First-principles data

r²SCAN+rVV10 predicts that GeLiPt (Pnma, #62) has a crystallographic density Dx of 9.50 g/cc, an energy relative to competing phases of 1 meV atom⁻¹, a crystal binding energy relative to isolated atoms of 4.55 eV atom⁻¹ and a N(EF) of 0.31 per eV per atom. r²SCAN+rVV10 predicts that CaBr2·2H2O (C2/m, #12) has a crystallographic density Dx of 2.66 g/cc, an energy relative to competing phases of 11 meV atom⁻¹ and a crystal binding energy relative to isolated atoms of 3.74 eV atom⁻¹. r2SCAN gives LiPd6Te (I4/mmm, #139) a crystallographic density Dx of 10.48 g/cc, an energy relative to competing phases of 14 meV atom⁻¹, a crystal binding energy relative to isolated atoms of 3.86 eV atom⁻¹ and a N(EF) of 0.53 per eV per atom. r²SCAN+rVV10 gives BaIn4Se7 (Pmn21) a crystallographic density Dx of 5.36 g/cc, an energy relative to competing phases of 34 meV atom⁻¹ and a crystal binding energy relative to isolated atoms of 3.62 eV atom⁻¹. PBEsol predicts that S2Sc3Se (Immm, #71) has a crystallographic density Dx of 4.29 g/cc, an energy relative to competing phases of 60 meV atom⁻¹ and a N(EF) of 0.52 per eV per atom. r2SCAN predicts that PbAl2O4 (Ama2) has a crystallographic density Dx of 5.42 g/cc, an energy relative to competing phases of 6 meV atom⁻¹ and a crystal binding energy relative to isolated atoms of 5.77 eV atom⁻¹. In experiments on PbAl2O4 (P21), the density is 5640 kg/m³. r2SCAN predicts that MnO6SbSr2 (I4/m, #87) has a crystallographic density Dx of 5.97 g/cc, an energy relative to competing phases of -7 meV atom⁻¹ and a crystal binding energy relative to isolated atoms of 5.13 eV atom⁻¹. r²SCAN+rVV10 predicts that AcN (P6_3mc, #186) has a crystallographic density Dx of 8.12 g/cc, an energy relative to competing phases of 29 meV atom⁻¹ and a crystal binding energy relative to isolated atoms of 5.64 eV atom⁻¹. r²SCAN+rVV10 predicts that Ag6(TeO6)(O2) (R-3) has a crystallographic density Dx of 7.45 g/cc, an energy relative to competing phases of 38 meV atom⁻¹ and a crystal binding energy relative to isolated atoms of 3.37 eV atom⁻¹. r²SCAN+rVV10 gives CaSe2Sn (P4/mmm, #123) a crystallographic density Dx of 4.98 g/cc, an energy relative to competing phases of 24 meV atom⁻¹, a crystal binding energy relative to isolated atoms of 4.15 eV atom⁻¹ and a N(EF) of 0.00 per eV per atom. r²SCAN+rVV10 gives kravtsovite (Ag2PdS) a crystallographic density Dx of 8.65 g/cc, an energy relative to competing phases of 43 meV atom⁻¹, a crystal binding energy relative to isolated atoms of 3.64 eV atom⁻¹ and a N(EF) of 0.11 per eV per atom. r2SCAN gives AuRh2Zr (Fm-3m, #225) a crystallographic density Dx of 12.54 g/cc, an energy relative to competing phases of 164 meV atom⁻¹, a crystal binding energy relative to isolated atoms of 5.56 eV atom⁻¹ and a N(EF) of 1.08 per eV per atom. r²SCAN+D4 gives SSb2Te2 (R-3m, #166) a crystallographic density Dx of 5.84 g/cc and an energy relative to competing phases of 6 meV atom⁻¹. r2SCAN predicts that Au2SnSr2 (P4/mbm, #127) has a crystallographic density Dx of 8.27 g/cc, an energy relative to competing phases of 68 meV atom⁻¹, a crystal binding energy relative to isolated atoms of 3.49 eV atom⁻¹ and a N(EF) of 0.40 per eV per atom. r2SCAN predicts that Sc3Cu2Ga (P-3m1) has a crystallographic density Dx of 5.22 g/cc, an energy relative to competing phases of 7 meV atom⁻¹, a crystal binding energy relative to isolated atoms of 4.20 eV atom⁻¹ and a N(EF) of 0.68 per eV per atom. r2SCAN predicts that Fe6SiTc (Cmmm, #65) has a crystallographic density Dx of 7.97 g/cc, an energy relative to competing phases of 136 meV atom⁻¹, a crystal binding energy relative to isolated atoms of 4.88 eV atom⁻¹ and a N(EF) of 0.73 per eV per atom. r2SCAN predicts that Ce2La2O7 (Fd-3m, #227) has a crystallographic density Dx of 6.36 g/cc, an energy relative to competing phases of 15 meV atom⁻¹ and a crystal binding energy relative to isolated atoms of 6.93 eV atom⁻¹. LDA gives Co2Ga3 (P-3m1) a crystallographic density Dx of 8.46 g/cc, an energy relative to competing phases of 23 meV atom⁻¹ and a N(EF) of 0.89 per eV per atom. r²SCAN+rVV10 predicts that AgAs2LaZn (P3m1, #156) has a crystallographic density Dx of 6.82 g/cc, an energy relative to competing phases of 29 meV atom⁻¹ and a crystal binding energy relative to isolated atoms of 3.85 eV atom⁻¹. r2SCAN gives BeHgS2 (I-42d, #122) a crystallographic density Dx of 5.92 g/cc, an energy relative to competing phases of 45 meV atom⁻¹ and a crystal binding energy relative to isolated atoms of 3.23 eV atom⁻¹. r²SCAN+rVV10 predicts that Ag2GeTe4Zn (I-4, #82) has a crystallographic density Dx of 5.99 g/cc, an energy relative to competing phases of -1 meV atom⁻¹ and a crystal binding energy relative to isolated atoms of 2.94 eV atom⁻¹. r2SCAN predicts that Fe11MoTb (Imm2, #44) has a crystallographic density Dx of 8.30 g/cc, an energy relative to competing phases of 53 meV atom⁻¹ and a N(EF) of 0.66 per eV per atom. r2SCAN gives Al2O9Y4 (P2_1/c, #14) a crystallographic density Dx of 4.51 g/cc, an energy relative to competing phases of 20 meV atom⁻¹ and a crystal binding energy relative to isolated atoms of 6.98 eV atom⁻¹. As measured, it has a density of 4.497 g/cm³ (ceramic, 99.5% dense, spark plasma sintered at 1800 C, Archimedes). r²SCAN+rVV10 predicts that Al2Cu2SSe3 (C2, #5) has a crystallographic density Dx of 4.55 g/cc, an energy relative to competing phases of 4 meV atom⁻¹ and a crystal binding energy relative to isolated atoms of 4.16 eV atom⁻¹. r²SCAN+rVV10 gives Sr2Ho3Se6 (C2/m) a crystallographic density Dx of 6.15 g/cc, an energy relative to competing phases of 18 meV atom⁻¹ and a N(EF) of 0.25 per eV per atom. r2SCAN predicts that CuAl3Sb2Se2 (P-4m2) has a crystallographic density Dx of 4.47 g/cc, an energy relative to competing phases of 92 meV atom⁻¹ and a crystal binding energy relative to isolated atoms of 3.55 eV atom⁻¹. r2SCAN predicts that Ba3Lu2O7 (I4/mmm) has a crystallographic density Dx of 7.24 g/cc, an energy relative to competing phases of 71 meV atom⁻¹, a crystal binding energy relative to isolated atoms of 5.89 eV atom⁻¹ and a N(EF) of 0.33 per eV per atom. r2SCAN predicts that AgIn3Y4 (P4/mmm, #123) has a crystallographic density Dx of 6.47 g/cc, an energy relative to competing phases of 22 meV atom⁻¹, a crystal binding energy relative to isolated atoms of 3.87 eV atom⁻¹ and a N(EF) of 0.58 per eV per atom. r2SCAN gives FeP4 (C222_1, #20) a crystallographic density Dx of 4.24 g/cc, an energy relative to competing phases of 27 meV atom⁻¹ and a crystal binding energy relative to isolated atoms of 3.97 eV atom⁻¹. In the lab, it shows a density of 4.22 g/cm³ (orthorhombic high-pressure (p), 298 K, X-ray density). r2SCAN gives NOTi3 (C2/m, #12) a crystallographic density Dx of 5.16 g/cc, an energy relative to competing phases of 52 meV atom⁻¹, a crystal binding energy relative to isolated atoms of 6.28 eV atom⁻¹ and a N(EF) of 0.59 per eV per atom. r²SCAN+U predicts that AlMoO4 (Cmmm, #65) has a crystallographic density Dx of 5.17 g/cc. r²SCAN+rVV10 gives Ag3AsSe4 (Pmn2_1, #31) (NM calculation) a crystallographic density Dx of 6.02 g/cc and a crystal binding energy relative to isolated atoms of 3.00 eV atom⁻¹.